DFT results

With r²SCAN, we obtain for Ru2Pd3 in R-3m a cell volume per atom of 14.3 Å^3/atom.
With r2SCAN+rVV10, we obtain for Mg2PoTe in P3m1 a crystallographic density D_x of 4.59 g/cm^3, a ΔE vs. competing phases of 3 meV/atom and a cohesive energy (E_coh) of 3.02 eV per atom.
Calculations on BaNiN in Pbcm with r²SCAN yield a largest atomic magnetic moment of 0.56 μ_B, a magnetization of 0.00 T, a Fermi-level spin polarization magnitude of 0.0 % and an energy gain of the FM state over the most stable alternative spin configuration of -30 meV per magnetic atom.
With r2SCAN+rVV10, we obtain for monoclinic ordered Pb3I1.5Br5.5 in C2/m a cell volume per atom of 34.1 Å^3/atom.
With r2SCAN energies of spin-polarised determinants, we obtain for diamond NV⁻ (cap-site Ge) an energy of the singlet state above the triplet of 0.15 eV.
Calculations on orthorhombic VNa3OS3 in Cmc2_1 with r²SCAN yield a calculated direct band gap of 2.23 eV.
Calculations on the rhombohedral ZrHoN2(10-14) surface in R-3m with RPBE yield a DFT (RPBE) adsorption energy for C* of 3.04 eV.
With PBE, we obtain for tetragonal OsReBaP2 in P4/nmm an E_form of -0.61 eV per atom.